When ordered In0.5Ga0.5Se (Pmn2_1) is calculated with PBEsol, the unit-cell edge length a is 3.967 angstrom, the lattice constant b is 4.510 angstrom and the lattice constant c is 10.60 angstrom.
We ran HSE06 on InSb2Se (P-1) and found that its unit-cell edge length a is 4.120 angstrom, its lattice constant b is 7.481 angstrom, its lattice constant c is 9.314 angstrom, its crystal density is 5.200 g cm⁻³, its mean nearest-neighbour distance is 2.747 angstrom and its min. internuclear distance is 2.669 angstrom.
When Ca3Zn2Ga (P-3m1) is calculated with r2SCAN, the unit-cell edge length a is 5.161 angstrom, the lattice constant c is 12.68 angstrom, the crystal density is 3.640 g cm⁻³, the mean nearest-neighbour distance is 3.147 angstrom and the mean bond length at the Ca site for 8-fold coordination is 3.164 angstrom.
We ran r2SCAN on palladium substituting for nickel (11-fold site) in Ni2Sn (P6_3/mmc) (1 in every 24 substituted) and found that its unit-cell edge length a is 4.264 angstrom, its lattice constant c is 5.244 angstrom, its average bond length at the dopant site (11 nearest neighbors) is 2.725 angstrom and its lattice volume change on a per-atom basis is 1.255 %.
We ran PBEsol on a (010) film of WSi2C3 (about 14 Å thick (on the ordered crystal's own axes)) and found that its unit-cell edge length a is 3.040 angstrom, its lattice constant b is 4.611 angstrom, its mean nearest-neighbour distance is 1.865 angstrom and its out-of-plane distance between the outermost atoms is 12.89 angstrom.
We ran r2SCAN on Ag2CuAl (P4mm) and found that its unit-cell edge length a is 2.997 angstrom, its lattice constant c is 6.735 angstrom, its crystal density is 8.405 g cm⁻³, its mean nearest-neighbour distance is 2.613 angstrom and its min. internuclear distance is 2.503 angstrom.
When tellurium substituting for indium in In2Ge2O7 (indium germanate) (I4_1/amd) (1 in every 8 substituted) is calculated with r2SCAN, the unit-cell edge length a is 6.955 angstrom, the lattice constant c is 9.847 angstrom, the average bond length at the dopant site (2 nearest neighbors) is 2.080 angstrom and the lattice volume change on a per-atom basis is 2.648 %.
We ran PBEsol on nitrogen substituting for oxygen in Ba2HfFeO6 (Fm-3m) (1 in every 18 substituted) and found that its unit-cell edge length a is 7.977 angstrom, its average bond length at the dopant site (2 nearest neighbors) is 1.964 angstrom and its lattice volume change on a per-atom basis is 0.544 %.
We ran r2SCAN on Mg3Cu2Zn2P4 (P-3m1) and found that its unit-cell edge length a is 3.910 angstrom and its lattice constant c is 13.52 angstrom.
We ran PBEsol on mercury substituting for gallium (site 3 of 3) in Sr2Ir3AgGa4 (C222) (1 in every 12 substituted) and found that its unit-cell edge length a is 6.075 angstrom, its lattice constant b is 6.069 angstrom, its lattice constant c is 10.54 angstrom, its average bond length at the dopant site (5 nearest neighbors) is 2.732 angstrom and its lattice volume change on a per-atom basis is 1.430 %.
When phosphorus substituting for selenium (next to 3 Mo and 1 Y) in Chevrel-phase YMo6Se8 (1 in every 16 substituted) is calculated with r2SCAN, the unit-cell edge length a is 9.496 angstrom, the lattice constant c is 11.80 angstrom, the average bond length at the dopant site (4 nearest neighbors) is 2.508 angstrom and the lattice volume change on a per-atom basis is -0.594 %.
When indium substituting for tin in RhSn2 (I4/mcm) (1 in every 16 substituted) is calculated with r2SCAN, the unit-cell edge length a is 6.446 angstrom, the lattice constant c is 5.684 angstrom, the average bond length at the dopant site (15 nearest neighbors) is 3.229 angstrom and the lattice volume change on a per-atom basis is -0.100 %.